Formula & System & Method & Remark & Emission width at 0 K (electron capture at charge -3) [eV] \\
\hline
monoclinic HfO2 & Tc on Hf's site, net spin 0 μB at charge -3 and 1 μB at charge -4, in a metastable form at charge -3 & DD-r²SCAN & one charge is never the lowest (negative U); a lower electronic state was found; such values missed their lab check & 0.50 \\